Simulation summary

Task: estimate the PBEsol result for Ag2InSn3 (No. 42) (remark: doubtful).
Answer: energy of mixing from AgIn2 and AgSn2 in the I4/mcm structure 0.434 meV/atom

Task: estimate the PBEsol result for Ag2In3Sn (No. 42) (remark: doubtful).
Answer: energy of mixing from AgIn2 and AgSn2 in the I4/mcm structure -14.43 meV/atom